Computed values

At the DFT (PBEsol) level, the (100) facet of tetragonal ordered Ta0.125Nb0.875 (space group I4/mmm) (4.6-Å-thick slab) shows a surface energy σ of 2.38 J/m2.
According to r2SCAN+D3(BJ)-ATM, a neutral Nb vacancy in TaNb4Cu4Si4 (space group I4/m) (26-atom cell, from the pure elements) has an energy of formation of 3.90 eV.
At the DFT (r2SCAN) level, hexagonal ZrWN2 (space group P-6) shows a density of 10.69 g/cm3, an average distance from each atom to its closest neighbor of 2.102 Å, a lattice constant a of 5.273 Å, a lattice constant c of 5.863 Å and an average distance between Zr and its 3 nearest neighbours of 2.195 Å.
According to DFT (PBEsol), the (100) surface of CoPSe (space group P21/c) (11.1 Å film) has a surface energy σ of 0.71 J/m2.
At the r2SCAN+D3(BJ) level, monoclinic ordered Ta0.75Nb0.25Se0.25S2.75 (space group Pm) shows a reflectivity at 589 nm of 39.02 %, a real part of the complex refractive index at 589 nm of 4.104, an imaginary part of the refractive index at 589 nm of 0.934, a real part of the complex refractive index at 193 nm of 1.937 and an imaginary part of the refractive index at 193 nm of 2.249.
In experiments on undoped ZrSiO4 (phase not stated), the band gap is 6.5 eV. At the DD-r2SCANH level, substitutional vanadium on the silicon site in scheelite-type zirconium silicate (on 1 of 4 sublattice sites) shows a calculated largest energy gap near the Fermi level of 3.880 eV, a calculated HOMO-LUMO energy gap ΔEHL of 3.880 eV, a net spin magnetic moment per cell of 1 Bohr magnetons and a highest spin magnetic moment among all atomic sites of 0.809 Bohr magnetons.
According to GW (G₀W₀@PBEsol), the (010) facet of orthorhombic NaLiTe (space group Pnma) (9.1-Å-thick slab) has a calculated direct band gap of 3.680 eV.
According to hybrid DFT (HSE06), the (100) facet of orthorhombic Ca2Pd2Cu (space group Fdd2) (9.6-Å-thick slab) has a work function of 3.22 eV.
According to hybrid DFT (HSE06), tetragonal Nb3W2Mo (space group P4mm) (remark: doubtful: it includes the strain energy of another functional's geometry) has a heat of formation of -0.08 eV atom⁻¹.
According to mBEEF, hexagonal YCuAl (space group P-62m) has a density of states N(E) averaged over approximately EF ± 0.4 eV of 0.499 states/eV per atom.
At the hybrid DFT (HSE06) level, the (100) facet of tetragonal SrPd2InSi (space group P4/nmm) (6.5-Å-thick slab) shows a density of states N(E) averaged over approximately EF ± 0.2 eV of 0.398 states/eV per atom.
At the DFT-LDA level, substitutional cadmium on the gallium site (site 2 of 2) in tetragonal AgGa2Se4 (space group I-4) (on 1 of 10 sublattice sites) (remark: doubtful: it includes the strain energy of another functional's geometry) shows a substitution energy E_sub of 1.08 eV.
At the PET-OMAD-S (machine-learned potential) level, a neutral palladium-on-scandium antisite in tetragonal ScPtPd2 (space group P4/mmm) (32-atom supercell, elemental reference states) shows an energy of formation of 3.71 eV.
At the DFT (r2SCAN) level, a neutral gallium-on-arsenic antisite (site 2 of 5) in monoclinic ordered Ga0.4Al0.6As (space group Cm) (30-atom supercell) shows an average outward relaxation of the first-neighbor shell around the defect of 0.023 Å and a displacement d_max of the most displaced host atom of 0.054 Å.
At the SevenNet-0 (machine-learned potential) level, substitutional tantalum on the zirconium site (14-fold site) in orthorhombic Zr3AlN (space group Cmcm) (on 1 of 18 sublattice sites) shows a substitution energy E_sub of 0.58 eV.
At the HISS level, hexagonal Ti4AlC2S (space group P-6m2) shows a calculated bandgap energy of 0.00 eV.
At the MACE-MPA-0 (machine-learned potential) level, a neutral aluminum-on-indium antisite (site 1 of 3) in rhombohedral ordered In0.375Ga0.375Al0.25As (space group R3m) (64-atom supercell, elemental reference states) shows an energy of formation of -0.58 eV.
According to PBEsol+DMFT, L21 TaCo2Al has a maximum PM-phase persistent d-shell moment of 0.499 Bohr magnetons and a maximum instantaneous local moment of a d shell of 1.456 Bohr magnetons.
At the DFT (r2SCAN) level, Al substituting for Zn (6-fold site) in Ta6Zn7 (space group R-3m) (14.3% Al) shows a lattice constant a of 5.016 Å, a lattice constant c of 27.42 Å, an avg. dopant–NN distance (6 neighbors) of 2.554 Å and a relative change in mean atomic volume of 0.419 %.
According to PBEsol0, rhombohedral ordered Sb2S1.5Se0.5Te (space group R3m) has a calculated largest energy gap near the Fermi level of 0.744 eV and a calculated HOMO-LUMO energy gap ΔEHL of 0.744 eV.
At the hybrid DFT (HSE06) level, monoclinic Mg3SeTe2 (space group Cm) shows a volume per atom of 31.0 A^3/atom.
At the DFT (r2SCAN) level, Cl substituting for O (site 3 of 4) in Ba2VO4 (space group P21/c) (1 in 16) shows a lattice constant a of 6.131 Å, a cell length b of 7.886 Å, a lattice constant c of 11.79 Å, an average distance from the dopant site to its nearest neighbor of 2.303 Å and a relative change in mean atomic volume of 3.963 %.
According to DFT-LDA, Ta10Ga6N (space group P-31m) (remark: doubtful: the average over energy may be far from the value at the Fermi level itself, and can even change the other way) has a density of states N(E) averaged over approximately EF ± 0.4 eV of 0.407 states/eV per atom.
According to SCAN, substitutional aluminum on the nickel site (14-fold site) in hexagonal dinickel germanide (Ni2Ge) (space group P63/mmc) (dopant: Al, 25%) has a density of states N(E) averaged over approximately EF ± 0.4 eV of 0.334 states/eV per atom.
At the r2SCAN+rVV10 level, the (110) facet of monoclinic Hf6N5 (space group C2/m) (4.6-Å-thick slab) shows a density of states N(E) averaged over approximately EF ± 0.2 eV of 0.536 states/eV per atom.
According to rVV10, a neutral Se vacancy (site 1 of 2) in Zn4Se3Te (space group Pmm2) (32-atom cell) has a calculated largest energy gap near the Fermi level of 1.145 eV and a calculated HOMO-LUMO energy gap ΔEHL of 1.145 eV.
According to HSE12, the (11-20) surface of CaAlSiH (space group P3m1) (10.3 Å film) has a calculated direct band gap of 1.583 eV.
According to DFT (PBEsol), the (10-10) facet of hexagonal ScMnGe (space group P-62m) (5.6-Å-thick slab) has a surface energy σ of 2.06 J/m2.
According to PBEsol+D3, the (11-20) facet of trigonal ordered Ga0.5Al0.5P0.5As0.5 (space group P3m1) (5.9-Å-thick slab) (remark: doubtful: it includes the strain energy of another functional's geometry) has a surface energy σ of 0.96 J/m2.
At the DFT (PBEsol) level, tetragonal ordered NbW0.25Mo0.75 (space group P4/mmm) shows a density of states N(E) averaged over approximately EF ± 0.4 eV of 0.686 states/eV per atom.
According to DFT (PBEsol), hexagonal Co5Ni (space group P-62m) has a lowest optical phonon frequency at Γ (imaginary shown as negative) of 174.4 cm⁻¹.
At the r2SCAN+rVV10 level, monoclinic ordered PdGeS2Te0.5Se0.5 (space group Cm) shows a volume per atom of 23.4 A^3/atom.